{"formula": "Nb3ErC4", "sg": "R-3m, No. 166", "xc": "r2SCAN", "V/N [Å³/atom]": 12.1}